DFT results

HfGeO4 [I-4m2, #119], (100) surface, 7.7 Å slab by WC => conduction band minimum below the vacuum level 3.9 eV